First-principles data

At the GLLB-SC level, MgB$_2$ZrO$_6$ (R$\bar{3}$) (-0.75% biaxial strain in the (0001) plane) shows a calculated VBM–CBM gap of 7.70 eV.
At the DFT (PBE) level, BaPbTi2O6 (P4/mmm) (at 15 GPa) shows a calculated VBM–CBM gap of 1.84 eV.
At the DFT (PBEsol) level, SnPd$_4$N$_4$ (P$\bar{4}$3m) shows a calculated VBM–CBM gap of 0.00 eV.
At the PBE0 level, Mn2P2O7 (P21/c) (remark: not the ground state) shows a calculated VBM–CBM gap of 5.41 eV.